Computed values

1. clean Ta(110) surface, C atom (in C2H4; bonded to 3 H and C) of reacted GaEt3 (split into C2H5Ga (on Ta), C2H5 (on Ta), C2H4 (on Ta) and H (on Ta)), θ = 0.81 nm⁻²: r2SCAN ΔSCF on r2SCAN+rVV10 geometries (remark: not checked against measurements; other products may be lower) ΔBE (C 1s, adsorbate-free surface WF added) vs. C bonded to 3 H and C in TEGa gas -0.42 eV, initial-state part of the C 1s shift (relative to C bonded to 3 H and C in gaseous GaEt3, after adding the adsorbate-free surface's work function) 2.37 eV, final-state (screening) part of the C 1s shift (relative to C bonded to 3 H and C in gaseous GaEt3, after adding the adsorbate-free surface's work function) -2.79 eV
2. single layer of NbOI₂-type NbOBr₂, relaxed from an initially polar configuration at a biaxial strain of -1%: HSE06 on r2SCAN+rVV10 geometries (remark: not checked against measurements) calculated band-gap energy 1.79 eV
3. cubic HfN (space group #225), La in solid solution, element-rich limits at μi = μi(pure element) or where a vacancy formation energy reaches zero, other compounds neglected: RPBE on r2SCAN geometries (remark: the same calculation in r2SCAN missed its lab check) equilibrium activation energy Q for diffusion via Hf vacancies in the Hf-rich limit, measured from its lowest-energy site 4.89 eV, equilibrium activation energy for diffusion by the Hf vacancy mechanism, relative to its most stable site (N-rich limit) 4.12 eV
4. dissociation of adsorbed AlH₃F into adsorbed AlH₃ and F on the Al/Ru-terminated RuAl(110) surface: rev-vdW-DF2 r(Al···F) of the scissile bond in the transition structure 2.87 Å, rigid-slab imaginary frequency at the first-order saddle point, given as a positive number 38 1/cm, net Bader charge of the adsorbate at the transition state -0.26 e, E_ZPE(TS) − E_ZPE(IS) -0.05 eV
5. homogeneous gas-phase protolytic reaction between YCl₃ and HCOOH producing Y(HCOO)Cl₂ and HCl: ωB97X-D3(BJ) length of the newly formed Y–O bond in the first product 2.26 Å, Mayer bond index for the Y-O bond formed in the first product 1.00, Hirshfeld atomic charge of yttrium in product 1 0.85 e, H–Cl internuclear separation for the new bond in the second-listed product 1.28 Å, MBO(H–Cl) for the new bond in the second product 0.99
6. the Wulff shape of rock salt (Fm-3m) ZnO, bare, built from the faces (100), (110): r2SCAN+rVV10 (remark: not checked against measurements) area share of the (100) faces 100 %, area share of the (110) faces 0.0 %
7. amorphous InGaZnO_x (In/Ga/Zn molar ratio 2/1/3), Zn atom (bonded to 4 O; 3.93 Å from the defect) at an O vacancy holding two H (charge 0; as two H on metals; the missing O was bonded to 1 Ga and 3 Zn; nearest metals Zn at 1.9 Å, Zn at 2.0 Å, Zn at 2.5 Å, Ga at 3.2 Å and Zn at 3.3 Å): HSE06 on r2SCAN geometries (remark: such values missed their lab check; a learned potential made the glass) ⁶⁷Zn quadrupole coupling constant (C_Q) 31.4 MHz
8. the gas-phase ion-pair formation e⁻ + MnI(CO)3 → Mn(CO)3⁺ + I⁻ + e⁻: CCSD(T)//ωB97X-D3(BJ) (remark: not checked against measurements; some of this molecule's thresholds have a large triples correction; a ground state's spin is unsure) 0 K thermochemical limit for the reaction 6.91 eV
9. (2×1)-reconstructed Si(100) surface with each dimer capped by one OH and one H and all OH on the same side of the row, band of the Si-H stretch of SiH bonded to three Si (2 modes per cell) at the reacting site after the step O-H* + O-MoO2Cl* → (O)2MoO2* + HCl (earlier: MoO2Cl2 binds at O-H and loses Cl as HCl), 1.2 nm² surface cell: rev-vdW-DF2 (remark: the product may have lower forms) average length of the stretching bonds 1.502 Å
10. monoclinic HfO₂ (space group #14), defect pair of a N dopant on an O site and Cu at an interstitial site, charge -1, spin 1/2, on the O site with 4 Hf at a mean 2.20 Å, about C1 symmetry, nucleus: Cu with 3 O at 1.97 to 2.24 Å, 1 N at 2.11 Å and 6 Hf at 2.63 to 2.82 Å, part of the defect and with the most spin: r2SCAN on HSE06 geometries (remark: transition-metal guests' couplings missed their lab check; this charge is never the stable one) isotropic ⁶³Cu HFCC 1762 MHz, ⁶³Cu anisotropic hyperfine constant b (A∥ = a + 2b) 47.0 MHz
11. cubic Y2O3 (space group Ia-3), Zr on Y's site, charge 0, spin 1/2, on the Y site with 6 O at a mean 2.28 Å, about C3 symmetry, nucleus: Y with 6 O at 2.25 to 2.32 Å, 3.5 Å from the atom with the most spin, mean of 3 alike: PBEsol on HSE06 geometries (remark: hardly checked against measurements for such a metal; the isotropic part lacks core polarization) A_iso(⁸⁹Y) -5.03 MHz, axial component b of the ⁸⁹Y hyperfine tensor (where A∥ = a + 2b) -0.09 MHz
12. HfZrO4 (space group P-1), Re on Zr's site, an ordered alloy: r²SCAN dNN(Re–O) at q = +3 1.84 Å, off-center displacement of Re (charge state +3) 0.03 Å, dNN(Re–O) at q = -1 2.01 Å, off-center displacement of Re (charge state -1) 0.36 Å, dNN(Re–O) at q = -2 2.02 Å, off-center displacement of Re (charge state -2) 0.42 Å
13. (101)-oriented alpha-cristobalite SiO₂ with 4.9 Q3 Si-OH surface sites per nm², band of the antisymmetric Zr-N stretch of N bonded to two C and Zr (mixed with the rock of CH3 bonded to N; one mode per cell) at the reacting site after the step Hf-O-H* + Zr(NMe2)4 → Hf-O-Zr(NMe2)3* + HNMe2 (earlier: HfCl4 binds at O-H and loses Cl as HCl, then H2O replaces the grafted group's Cl with OH, releasing HCl (three times)), 1.6 nm² surface cell: r2SCAN+rVV10 (remark: not checked against measurements; the product may have lower forms) out-of-plane IR intensity per cell 2.2 km/mol
14. non-crystalline In-Ga oxide of metal composition In:Ga = 1:5, O atom (bonded to 1 In and 2 Ga; 3.59 Å from the defect) at interstitial H (charge -1; as a hydroxyl; nearest metals Ga at 2.2 Å, Ga at 2.3 Å, In at 2.7 Å, Ga at 3.3 Å and Ga at 3.6 Å): LAK on r2SCAN geometries (remark: such values missed their lab check; a learned potential made the glass; the structure isn't a minimum in HSE06; it may ionize in a larger cell; metals trap two of the electrons, and in HSE06 such forms are almost never as stable as charge +1) C_Q (e²qQ/h) of ¹⁷O 4.93 MHz
15. single B adatom on clean NiAl(110): transition-state theory on rev-vdW-DF2 with r2SCAN+rVV10's prefactor (remark: the same calculation in r2SCAN+rVV10 missed its lab check on barriers) k_hop per path along the easiest direction (T = 25 °C) 2.1e-11 s⁻¹, k_hop per path along the easiest direction (T = 100 °C) 1.3e-06 s⁻¹, k_hop per path along the easiest direction (T = 250 °C) 0.36 s⁻¹, k_hop per path along the easiest direction (T = 400 °C) 390 s⁻¹
16. clean W(110) surface, band of the C-O stretch of O bonded to C and two W (one mode per cell) at the reacting site after the step Ru(dmbd)(CO)3 → Ru(dmbd)(CO)2* + CO* (dmbd = 2,3-dimethylbutadiene), 1.1 nm² surface cell: GGA-PBEsol (remark: such values missed their lab check in r2SCAN+rVV10; the product may have lower forms) harm. freq. 1071 1/cm
17. low-density a-InGaZnO₄ (ρ = 5.24 g/cm³), nearest metal to an H on metal at an O vacancy holding one H (charge -1; with two electrons trapped on metals): HSE06 on r2SCAN geometries (remark: such values missed their lab check; a learned potential made the glass; some sites may ionize in a larger cell; some sites include a lasting rearrangement of the glass; most sites are probably less stable than at charge +1) magnitude of the ⁷¹Ga quadrupole coupling constant C_Q, averaged over 16 sites where the metal is Ga 17.4 MHz, absolute ⁷¹Ga C_Q (lowest of 16 sites where that metal is Ga) 5.0 MHz, greatest absolute value of e²qQ/h (C_Q) for ⁷¹Ga among 16 such sites occupied by gallium 32.6 MHz, 1σ spread in the absolute ⁷¹Ga quadrupole coupling constant C_Q across 16 sites where the atom is Ga 7.6 MHz, mean ⁷¹Ga NQCC magnitude C_Q, averaged over the 13 sites bonded to 3 O and 1 H 18.2 MHz
18. amorphous In-Ga-Zn oxide (In:Ga:Zn = 5:1:3), In atom (with a share of the trapped electrons; neighbours O at 2.18, 2.19, 2.28, 2.31 and 2.52 Å; nearest metal In at 2.91 Å; 1.89 Å from the defect) at an O vacancy with one H 2.5 Å away (charge -1; as H on metal; the missing O was bonded to 2 In, 1 Ga and 1 Zn; the metals nearest to the vacant site are In at 1.8 Å, In at 1.9 Å, In at 2.7 Å, In at 3.3 Å and Ga at 3.6 Å): HSE06 on r2SCAN geometries (remark: such values missed their lab check, which had only other elements; a learned potential made the glass; it may ionize in a larger cell; metals trap two of the electrons, and in HSE06 such forms are almost never as stable as charge +1; the sign means little, as η is near 1) ¹¹⁵In C_Q -251 MHz, electric field gradient asymmetry parameter 0.91
19. amorphous Ga-Zn oxide (Ga:Zn = 2:1), O atom (bonded to 2 Ga and 1 Zn; 2.38 Å from the defect) at interstitial H (charge -1; as a hydroxyl; nearest metals Ga at 2.4 Å, Ga at 2.6 Å, Ga at 2.8 Å, Ga at 2.9 Å and Ga at 3.1 Å): HSE06 on r2SCAN geometries (remark: such values missed their lab check; a learned potential made the glass; metals trap two of the electrons) C_Q (e²qQ/h) of ¹⁷O 4.96 MHz
20. stibnite Sb₂S₃, Na at an interstitial site, atoms exchanged with reservoirs of the pure elements: r2SCAN+rVV10 with HSE06 band edges (remark: a lower state may be missing; not checked against measurements) formation energy ΔEf with the Fermi level at the center of the bandgap -1.32 eV, most stable charge state with the Fermi level at midgap 1 e
21. reactant complex of the gas-phase insertion TaH3Cp2 + SiH2 → TaH2(SiH3)Cp2, in the singlet electronic state: ωB97M-V//ωB97X-D3(BJ) (remark: not checked against measurements) H(298 K) − ΣH(free reactants, 298 K) -100.3 kJ/mol
22. rutile (TiO₂), Pt dopant on a Ti site, charge +2, spin 1, about C1 symmetry, nucleus: O with 1 Pt at 1.96 Å and 2 Ti at 1.97 to 1.99 Å, 2.52 Å from the atom with the most spin, mean of 2 alike: PBEsol on HSE06 geometries ¹⁷O hyperfine coupling (Axx + Ayy + Azz)/3 -1.59 MHz, anisotropic ¹⁷O hyperfine coupling constant b (A∥ = a + 2b) -9.10 MHz, ¹⁷O quadrupolar coupling constant CQ -5.01 MHz, net spin within the atom's Voronoi cell 0.110 electrons
23. decomposition of W(CH₃)₆* to W(CH₂)(CH₃)₅* + H* over silicon-terminated tetragonal WSi₂(112) with preadsorbed chlorine (6.4 atoms/nm²), supercell area of 1.24 nm²: optB88-vdW//rev-vdW-DF2 (remark: the same calculation in rev-vdW-DF2 missed its lab check on clean surfaces' barriers; the layer has a lower arrangement that the search missed; the surface itself rearranges; the layer rearranges into a higher form than its reference, and a lower one may exist; may include a further rebuilding of the surface; only an estimate, as no saddle converged; the clean surface's value is doubtful) ΔETS relative to the clean surface (gas-phase reference for both) 0.50 eV
24. cubic InP (space group #216), substitutional O on the P site at the P core of the undissociated 60° dislocation, Burgers vector 1/2⟨110⟩, line along ⟨110⟩, glide plane (111), core structure: glide set, with a 5/7 ring and a single period, one defect per 16.7 Å of line: r²SCAN (remark: this method missed its lab check in Si; includes the potential of a charged line, which depends on the cell) dislocation binding energy of the defect with charge +1, positive if attractive 1.71 eV